Within GGA-PBEsol, Ca substituting for Ho in HoIn3 (space group Pm-3m) (1 in 8) is found to have a mean density of states in a window of roughly ±0.4 eV centred on EF of 1.422 states/eV per atom, a spin polarization near the Fermi level of -69.36 %, a net spin magnetisation per cell of 25.2 μ_B and a largest on-site spin moment of 3.598 μ_B.
The (010) surface of LaBiO2Se (space group P21/m) (8.1 Å film) was studied in HSE, where its calculated minimum vertical band gap equals 3.147 eV.
The (001) surface of Ag2SO3 (space group P21/c) (14.1 Å film) was studied in HSE12, where its calculated band-gap energy equals 4.12 eV. As measured, bulk Ag2SO3 (P21/c) has an optical gap of 3.31 eV (powder, UV-vis diffuse reflectance).
Within GAM, a (010) slab of double perovskite calcium magnesium tungstate (film thickness 5.6 Å) is found to have an IP of 4.92 eV.
Al2As2In2PSb (space group No. 35) was studied in MACE-MPA-0 (machine-learned potential), where its ΔHf equals -0.29 eV atom⁻¹.
N at the O position (next to 1 Mo) in molybdic anhydride (MoO3) (space group No. 52) (1 of 24 replaced) was studied in DFT-LDA, where its net spin magnetisation per cell equals 1 μ_B and its largest on-site spin moment equals 0.584 μ_B.
Within GGA-PBEsol, Ge2PrRu2 (space group No. 139) is found to have an a-axis length of 4.228 Å and a unit-cell edge length c of 9.895 Å. As measured, Ge2PrRu2 (I4/mmm) has a = 4.263, c = 10.022 Å (CeAl2Ga2 type).
A neutral Se vacancy (next to 4 Zn) in Cd3Zn5S5Se3 (space group P1) (32-atom cell) was studied in HSE12s, where its calculated width of the largest electronic gap close to EF equals 2.049 eV and its calculated energy of the lowest unoccupied state relative to the highest occupied state equals 2.049 eV.